Computed values

| crystal | case | theory | remark | result |
|---|---|---|---|---|
| amorphous SiO2 with 4.1 OH per nm² | band of the O-H stretch of hydrogen-bonded OH bonded to Si (one mode per cell) at the reacting site after the step O-H* + O-HfCl3* → (O)2HfCl2* + HCl (earlier: HfCl4 binds at O-H and loses Cl as HCl), 1.5 nm² cell | r2SCAN+rVV10 | such values missed their lab check in r2SCAN+rVV10; one small patch, and a learned potential made the glass; the product may have lower forms | band position (harmonic approximation) 3565 cm-1; harmonic frequency with H replaced by D 2600 cm-1 |
| otherwise H-covered Si(001)-2×1 | band of the antisymmetric Si-H stretch of SiH3 bonded to Ge (2 modes per cell) at the reacting site after the step Si2H6(g) → SiH3* + SiH3* (at the two atoms of one dimer (bare Si and bare Ge)), 2.4 nm² cell | GGA-PBEsol | the product may have lower forms | intensity-weighted ⟨ν̃_harm⟩ 2153 cm-1 |
| hydroxylated monoclinic HfO2(-111), with 2.3 terminal OH and 2.3 bridging OH per nm² | band of the Mo-Cl stretch of Cl bonded to Mo (mixed with the skeletal bend at Hf bonded to seven O; 2 modes per cell) at the reacting site after the step O-H* + MoO2Cl2 → O-MoO2Cl* + HCl, 1.3 nm² cell | r2SCAN+rVV10 | such values missed their lab check in r2SCAN+rVV10; the product may have lower forms; less sure, as it couples to atoms that were held | intensity-weighted ⟨ν̃_harm⟩ 418 cm-1; harmonic frequency with H replaced by D 415 cm-1 |
| 4H-SiC | C-H pair (C_Si–H_i), 4H polytype, charge +1, Cs symmetry, local vibrational mode: the 2nd highest of 6 | r²SCAN | may lie within the host's longitudinal optical band | harmonic wavenumber ν̃ 1004 cm-1; harmonic wavenumber for a supercell of 96 lattice sites with single-k-point sampling 1002 cm-1; harmonic frequency with the defect's H replaced by D 998 cm-1; ω_harm (¹²C → ¹³C at the defect's C) 989 cm-1 |